Computed values

Within rev-vdW-DF2, HCN* on Si-terminated t-MoSi2(112) (remark: the surface itself rearranges) is found to have a d(C_ads–Si_surf), shortest of 1.89 Å, a d(C_ads–Mo_surf), shortest of 2.25 Å, a d(N_ads–Si_surf), shortest of 1.83 Å, a d(N_ads–Mo_surf), shortest of 2.20 Å, a r(C–H) within the adsorbate of 1.10 Å and a r(C–N) within the adsorbate of 1.43 Å.
Within rev-vdW-DF2, Ni/Si-terminated NiSi(111) with adsorbed CH3N(CH3)CH2CHCH2 is found to have a d(C_ads–Si_surf), shortest of 1.93 Å, a d(N_ads–Si_surf), shortest of 2.15 Å, a longest intra-adsorbate C-C bond length of 1.54 Å and a length of the longest C-N bond within the adsorbed species of 1.51 Å.
Co/Si-terminated CoSi2(110) with adsorbed CH2CH was studied in rev-vdW-DF2, where its d(C_ads–Si_surf), shortest equals 1.87 Å, its d(C_ads–Co_surf), shortest equals 2.07 Å, its length of the longest C-H bond within the adsorbed species equals 1.10 Å and its d(C–C) in the adsorbate equals 1.41 Å.